## DyPtSb (space group I-4m2), at 3 GPa
MACE-MPA-0 (machine-learned potential) results
volume: 23.2 Å3/atom

## Sc5AlN6 (space group P4/mmm)
PBEsol0 results
calculated lowest direct band-gap energy E<sub>dir</sub>: 1.627 eV

## Mg<sub>3</sub>Hg<sub>4</sub>Se<sub>2</sub>Te<sub>5</sub> (space group R3m), +1.6% uniaxial strain along [0001]
PBEsol results
total energy per atom referenced to zero strain: 1.235 meV per atom
stress along the uniaxial loading direction (positive for tension): 0.785 GPa

## Ti2NbN3 (space group Immm), -3% biaxial strain in the (010) plane, other dimensions held
LAK results
electronic DOS in a window of about ±0.2 eV centered on the Fermi energy: 0.391 states/eV per atom

## Ru<sub>2</sub>VO<sub>6</sub> (space group P4<sub>2</sub>/mnm)
r²SCAN results
heat of formation: -1.63 eV atom⁻¹

## Fe6CoSi (space group P4/mmm)
SevenNet-0 (machine-learned potential) results
heat of formation: -0.18 eV atom⁻¹

## Cs<sub>2</sub>NaMnH<sub>6</sub> (space group P-3m1), -1.5% biaxial strain in the (0001) plane
AM05 results
max. atomic spin moment m<sub>s</sub>: 1.584 μ_B
total energy per atom referenced to zero strain: 0.931 meV per atom
half-trace of the in-plane stress tensor (compression negative): -0.497 GPa

## ordered NaBa<sub>0.5</sub>Sr<sub>0.25</sub>Ca<sub>0.25</sub>Bi (space group C2/m)
r²SCAN results
average nearest-neighbor distance at the 7-coordinate Na site: 3.306 angstrom

## rock-salt RbF (space group Fm-3m), -1% uniaxial strain along [110]
PET-OMat-S+D3(BJ) (machine-learned potential) results
total energy per atom referenced to zero strain: 0.245 meV per atom
stress along the uniaxial loading direction (positive for tension): -0.334 GPa

## C<sub>5</sub>H<sub>13</sub>Cl<sub>3</sub>N<sub>2</sub>Cd (space group P2<sub>1</sub>), on the lattice of C5H13Cl3N2Zn
HSE06+D3 results
mean nearest-neighbour distance: 1.268 angstrom
average nearest-neighbor distance at the 5-coordinate Cd site: 2.459 angstrom

## Sr<sub>2</sub>Bi<sub>2</sub>O<sub>7</sub> (space group C2/m)
MS2 results
remark: doubtful: it includes the strain energy of another functional's geometry
heat of formation: -1.69 eV atom⁻¹

## Co4PtNi (space group P-6m2)
EAM (force field) results
remark: without LO-TO splitting
highest-frequency Γ mode without LO–TO splitting: 313 cm⁻¹

## α-PbO2-type SnO<sub>2</sub> (space group Pbcn), +2.4% uniaxial strain along [001], other dimensions held
LAK results
median photon energy of the optical transitions: 9.765 eV

## Ru4CoAu4 (space group I4/mmm), -2.4% biaxial strain in the (100) plane
PBEsol results
calculated band-gap energy: 0.00 eV

## MnFe (space group P4/nmm)
RPA@PBEsol results
remark: doubtful: it includes the strain energy of another functional's geometry
heat of formation: 0.10 eV atom⁻¹

## Cs<sub>4</sub>Li<sub>2</sub>PBi (space group Amm2)
r²SCAN results
heat of formation: -0.53 eV atom⁻¹